DFT results

r²SCAN predicts that Fe4Al3 (space group I4/mmm, #139) has a density of states within about 0.2 eV of the Fermi energy of 0.442 states/eV per atom, a spin polarisation in the vicinity of the Fermi level of -24.89 % and a largest single-site spin moment (m_max) of 2.605 μB.
BLYP predicts that PdPtNi6 (space group P-6m2, #187) (FM state) has a net magnetization of 0.58 μ_B/atom.
LDA+U gives CaFeTeO6 (space group P312, #149) (120° spiral spin structure) a largest single-site spin moment (m_max) of 3.248 μB.
HSE06+D3 predicts that Xe (space group Fm-3m) (at 2 GPa) has a unit-cell edge length a of 5.810 Å, a crystallographic density D_x of 4.446 g/cm3, an average nearest-neighbor distance of 4.108 Å, a shortest center-to-vertex distance in the Xe coordination polyhedron of 4.108 Å, a maximum distance from Xe to its first-shell neighbors of 4.108 Å and a ΔV/V_0 of -32.25 %. As measured, Xe (ccp, Fm-3m) at ambient pressure has a density of 3.66 g/cm³ (58 K). As measured, Xe (fcc, Fm-3m) at ambient pressure has a = 6.24 Å.
PBEsol gives L21 FeCo2Ga a density of states within about 0.2 eV of the Fermi energy of 0.290 states/eV per atom, a Fermi velocity averaged over the Fermi surface of 5.893 10⁵ m/s, a spin polarisation in the vicinity of the Fermi level of 47.98 %, a largest single-site spin moment (m_max) of 2.720 μB, a MCA energy (positive for easy-axis anisotropy) of 0.000 meV atom⁻¹ and a magnetocrystalline anisotropy constant K (K > 0 for an easy axis) of 0.000 MJ/m³.
PBEsol gives MgZrPd (space group P-62m) a bulk modulus of 110 GPa.
SevenNet-0 (machine-learned potential) predicts that Ti5RuFe4 (space group P4/mmm, #123) (ε_[110] = +2.4%, uniaxial) has an atomic volume of 13.3 Å^3/atom.
rVV10 gives Nb2MoGe2Si4 (space group C2, #5) (at a pressure of 6 GPa) a R at 589 nm of 54.80 %, a refractive index n (λ = 589 nm) of 5.221, an extinction coefficient κ (λ = 589 nm) of 2.739, a refractive index n (λ = 193 nm) of 1.817 and an extinction coefficient κ (λ = 193 nm) of 3.622.